## triclinic CoNbVO6 (No. 1)
SevenNet-l3i5 (machine-learned potential) results
remark: without LO-TO splitting
ω_max(Γ): 897 cm⁻¹

## orthorhombic platinum silicide, +4.5% shear strain between [010] and [100]
DFT-PBEsol results
DOS within ~0.2 eV of EF: 0.240 states/eV per atom
E(ε) − E(0): 5.677 meV atom⁻¹
shear stress τ: 2.626 GPa

## orthorhombic Al5NP4 (No. 44)
DFT-r2SCAN results
hole effective mass (harmonic mean over directions): 0.438 m_e

## MoFeIr2 (I-4m2)
DFT-HSE06 results
remark: without LO-TO splitting
ω_max(Γ): 208 cm⁻¹

## cubic RhNi3Al4 (No. 229)
DFT-r2SCAN results
enthalpy of formation: -0.8 eV per atom

## rhombohedral Ca2BiSbO6 (No. 148)
PBEsol+D3(BJ) results
V/N: 14 Å³/atom

## monoclinic InGa3As3N (No. 6), +2.4% uniaxial strain along [001]
DFT-PBEsol results
V/N: 21 Å³/atom

## tetragonal IrCuZnGa (No. 119)
PET-OMAD-S (machine-learned potential) results
min. optical phonon freq. at Γ (imag. as negative): 104.6 cm⁻¹